* MoSi2 (I4/mmm), diffusion of interstitial Ti: r2SCAN (remark: not checked against measurements) migration barrier (within the (001) plane) 1.23 eV, migration barrier (in all three dimensions) 3.23 eV
* Si2H6 adsorbed on bare Rh(111), coverage 1.01 per nm², reacted: split into Si2H2 (on Rh) and 4 × H (on Rh), 4 Si-H bonds opened: r²SCAN+rVV10 work function change on adsorption -0.37 eV
* the gas-phase dissociative ionization e⁻ + GeMeI2 → GeI2 + CH3⁺ + 2 e⁻: CCSD(T)//ωB97X-D3(BJ) (remark: not checked against measurements) thermochemical threshold energy at 0 K 11.23 eV
* polar orthorhombic (Pca21) Hf0.5Zr0.5O2 with Be on 3.12% of the cation sites and compensating vacancies on 1.56% of the O sites, stress-free, one quasi-random Zr16Hf15BeO63 cell, uniform polarization reversal through the tetragonal structure: r²SCAN+rVV10 mean travel of the anions relative to the cations 0.501 Å, effective charge of an anion over its travel -1.99 e
* gaseous InH3(NMe3), name: trihydrido(trimethylamine)indium: ωB97X-D3(BJ) In-H distance (center to ligand) 1.739 Å, In-N distance 2.345 Å, H-In-H angle 119 degrees, H-In-N angle 97 degrees
* zinc blende GeSi, Na-on-Si substitution (NaSi): DD-RSH-CAM distance from the Na atom to its nearest neighbour, Ge (charge +1) 2.66 Å, displacement of the Na atom from the lattice site (charge +1) 1.01 Å, distance from the Na atom to its nearest neighbour, Ge (charge 0) 2.64 Å, displacement of the Na atom from the lattice site (charge 0) 1.08 Å, distance from the Na atom to its nearest neighbour, Ge (charge -2) 2.66 Å, displacement of the Na atom from the lattice site (charge -2) 1.12 Å
* rutile TiO2 with 1 Ge for Ti in 8 formula units, (110) film clamped to the lattice of IrO2, space group Cm, the ideal rutile cell's axes a ≤ b, single domain at 0 K and fixed strain: LDA (remark: the same calculation in r2SCAN+rVV10 missed its lab check; for one orientation of the dopants; seems to include a switch that may be irreversible; the cell is polar, so this may be a frozen ferroelectric's response; undoped rutile TiO2 comes out much too soft) permittivity between fields of ±1 MV/cm (normal to the film) 172, polarization induced by 1 MV/cm (normal to the film, in the stiffer sense) 8.70 μC/cm², energy density stored at 1 MV/cm (normal to the film, in the stiffer sense) 4.24 J/cm³
* one added water molecule (whole or as two hydroxyls) in amorphous In-Ga oxide (In:Ga = 1:1), at a site beside a void where it rests at charge 0 as two hydroxyls, with O bonded to In at 2.13 Å, In at 2.21 Å, and O bonded to In at 2.13 Å, In at 2.14 Å: HSE06 (relaxed in HSE06) (remark: a learned potential made the glass; not checked against measurements, and a related check on crystals missed; one site in one model) energy as two hydroxyls less that as the whole molecule -0.55 eV
* removal of NH3 from gaseous GaH(NH3) to leave GaH: r²SCAN-D4//ωB97X-D3(BJ) (remark: not checked against measurements) bond dissociation energy at 0 K 0.46 eV
* bilayer SnSe2 (antiparallel, AbC AcB stacking), +4% equibiaxial strain, bottom-up stacking notation, uppercase anions: LDA (remark: not checked against measurements) valence band maximum relative to the vacuum above -6.018 eV, conduction band minimum relative to the vacuum above -5.627 eV
* interstitial H in a stack with an a-HfO2 dielectric and Pt(111) top and bottom electrodes, within the electrode, d = 3.0 Å from interface 1, 9.9×10¹³ cm^-2: HSE06 (remark: one site in one model; run without spin) Bader charge of the H atom -0.01 e
* amorphous InGaZnO_x (In/Ga/Zn molar ratio 2/2/1), O atom (bonded to 1 In and 3 Ga; 3.90 Å from the defect) at interstitial H (charge -1; as a hydroxyl; nearest metals Zn at 2.5 Å, In at 2.7 Å, In at 2.8 Å, Ga at 2.9 Å and Zn at 2.9 Å): r2SCAN (remark: such values missed their lab check; a learned potential made the glass; it may ionize in a larger cell; metals trap two of the electrons, and in HSE06 such forms are almost never as stable as charge +1; includes a lasting rearrangement of the glass) quadrupole coupling C_Q of ¹⁷O 2.21 MHz, field-gradient asymmetry η 0.42